Simulation summary

We ran PBEsol on r²SCAN geometries on the O primary knock-on atom (PKA) in InGaZnO4 (IGZO) (layered, Ga/Zn-ordered structure, axes b < a < c, bonded to 3 In and 1 Zn, 182-atom cell at 0 K, kicked about 3° off [010], 43° from pointing at a bonded neighbour, on a line that passes 0.2 Å from the O atom 3.3 Å ahead, one trajectory after a recoil of 14.3 eV) (remark: not checked against measurements; may be off, as a trajectory didn't conserve energy well; may depend on the k-points and the cell's size) and found that its trajectory maximum of E_pot − E_pot(perfect crystal) is 9.84 eV.

When the P primary knock-on atom (PKA) in InP (indium phosphide) [F-43m, no. 216] (bonded to 4 In, 144-atom cell at 0 K, kicked along [-0.2 -1 -0.57], 29° from pointing at a bonded neighbour, on a line that passes 1.2 Å from the In atom 2.2 Å ahead, one trajectory after a recoil of 14.3 eV) is calculated with RPBE on r²SCAN geometries (remark: not checked against measurements), the trajectory maximum of E_pot − E_pot(perfect crystal) is 11.33 eV.